Computed values

Task: estimate the r²SCAN result for Y3Zn2In (space group P4/mmm).
Answer: D_calc 5.929 g cm⁻³, mean NN distance 3.111 Å, a 3.573 Å, c 11.24 Å and mean In-site bond distance (CN = 8) 3.272 Å

Task: estimate the PBEsol result for Ba2Pd2Ag (space group C2/m).
Answer: V/N 25.6 Å^3/atom